Simulation summary

According to DFT (r2SCAN), the (110) surface of GdTl [P4/mmm] (remark: on (110), nearest to Gd and Tl) has a kinetic barrier to dissociation of surface-bound H2O with the r2SCAN meta-GGA of 0.69 eV and a H2O dissociation TS energy (r2SCAN) of -0.174 eV.

At the DFT (r2SCAN) level, a (20-1) slab of V5Se4 [C2/m] (remark: on (20−1), O next to V, H to Se) shows a kinetic barrier to dissociation of surface-bound H2O with the r2SCAN meta-GGA of 2.36 eV, a H2O dissociation barrier starting from the gas-phase molecule at the r2SCAN level of 1.50 eV, a r2SCAN energy of H2O fragments coadsorbed on neighboring sites of 1.25 eV and a H2O dissociation TS energy (r2SCAN) of 1.502 eV.

At the DFT (r2SCAN) level, a (111) slab of Cu2Li [Fd-3m] (remark: on (111), O next to Li, H to Cu) shows a kinetic barrier to dissociation of surface-bound H2O with the r2SCAN meta-GGA of 0.48 eV and a H2O dissociation TS energy (r2SCAN) of -0.271 eV.

At the DFT (r2SCAN) level, a (101) slab of GaTi5Sb2 [I4/mcm] (remark: on (101), nearest to Ti) shows a kinetic barrier to dissociation of surface-bound H2O with the r2SCAN meta-GGA of 0.14 eV and a H2O dissociation TS energy (r2SCAN) of -1.076 eV.

According to DFT (r2SCAN), a (10-10) slab of hcp Sc [P63/mmc] (remark: on (10−10)) has a kinetic barrier to dissociation of surface-bound H2O with the r2SCAN meta-GGA of 0.11 eV, a H2O dissociation TS energy (r2SCAN) of -0.976 eV and a r2SCAN energy of H2O fragments coadsorbed on neighboring sites of -4.22 eV.

At the DFT (r2SCAN) level, a (102) slab of stannite SnHgCu2Se4 [I-42m] (remark: on (102), O next to Sn, H to Se) shows a kinetic barrier to dissociation of surface-bound H2O with the r2SCAN meta-GGA of 0.77 eV, a H2O dissociation TS energy (r2SCAN) of -0.016 eV and a r2SCAN energy of H2O fragments coadsorbed on neighboring sites of -0.15 eV.

According to DFT (r2SCAN), a (10-14) slab of Ti2CN [R-3m] (remark: on (10−14), O next to Ti, H to C and Ti) has a kinetic barrier to dissociation of surface-bound H2O with the r2SCAN meta-GGA of 0.47 eV and a H2O dissociation TS energy (r2SCAN) of -0.145 eV.

At the DFT (r2SCAN) level, a (01-18) slab of NbTiC2 [R-3m] (remark: on (01−18), O next to Ti, H to C and Ti) shows a kinetic barrier to dissociation of surface-bound H2O with the r2SCAN meta-GGA of 0.50 eV and a H2O dissociation TS energy (r2SCAN) of -0.119 eV.